{"formula": "low-density amorphous InGaZnO₄ (5.53 g/cm³)", "case": "Ga atom (neighbours O at 1.81, 1.85, 1.85 and 1.86 Å; nearest metal Zn at 2.69 Å; 2.07 Å from the defect) at an O vacancy (charge +2; the missing O was bonded to 3 Ga and 1 Zn; nearest metals Ga at 2.1 Å, Zn at 2.3 Å, Ga at 2.4 Å, Ga at 2.4 Å and Ga at 3.1 Å)", "xc": "LAK ΔSCF on r2SCAN geometries", "remark": "not checked against measurements; a learned potential made the glass; without the cell's charged background, about 0.2 eV higher per unit of positive charge", "core-level Ga 2p binding-energy shift (relative to its element's mean in the defect-free film) [eV]": 0.57}
{"formula": "amorphous Ga2O3", "case": "Ga atom (neighbours O at 1.86, 1.89, 1.89, 1.97 and 2.04 Å; nearest metal Ga at 2.93 Å; 2.09 Å from the defect) at an O vacancy (charge +2; the missing O was bonded to 3 Ga; nearest metals Ga at 2.1 Å, Ga at 2.1 Å, Ga at 2.3 Å, Ga at 2.7 Å and Ga at 3.1 Å)", "xc": "LAK ΔSCF on r2SCAN geometries", "remark": "not checked against measurements; a learned potential made the glass; without the cell's charged background, about 0.2 eV higher per unit of positive charge", "core-level Ga 2p binding-energy shift (relative to its element's mean in the defect-free film) [eV]": 0.26}
{"formula": "amorphous In-Ga-Zn-O (In:Ga:Zn = 2:1:1)", "case": "Ga atom (with a share of the trapped electrons; neighbours O at 1.85, 1.85 and 1.97 Å; nearest metal In at 2.77 Å; 5.24 Å from the defect) at interstitial H (charge -1; as a hydroxyl; nearest metals Ga at 2.4 Å, Zn at 2.6 Å, Ga at 2.6 Å, Ga at 2.6 Å and In at 2.9 Å)", "xc": "r2SCAN ΔSCF", "remark": "not checked against measurements; a learned potential made the glass; the structure isn't a minimum in HSE06; metals trap two of the electrons, and in HSE06 such forms are almost never as stable as charge +1; includes a lasting rearrangement of the glass; without the cell's charged background, about 0.2 eV higher per unit of positive charge", "core-level Ga 2p binding-energy shift (relative to its element's mean in the defect-free film) [eV]": -0.15}
{"formula": "amorphous In-Ga oxide (In:Ga = 1:2)", "case": "random atom, defect-free", "xc": "r2SCAN ΔSCF", "remark": "not checked against measurements; a learned potential made the glass", "core-level Ga 2p binding-energy shift (relative to its element's mean in the defect-free film, mean over 4 sites) [eV]": 0.04, "core-level Ga 2p binding-energy shift (relative to its element's mean in the defect-free film, lowest of 4 sites) [eV]": -0.12, "core-level Ga 2p binding-energy shift (relative to its element's mean in the defect-free film, highest of 4 sites) [eV]": 0.15, "scatter (1σ) of the core-level Ga 2p binding-energy shift (over 4 sites) [eV]": 0.12, "core-level In 3d binding-energy shift (relative to its element's mean in the defect-free film, mean over 4 sites) [eV]": 0.18, "core-level In 3d binding-energy shift (relative to its element's mean in the defect-free film, lowest of 4 sites) [eV]": -0.11}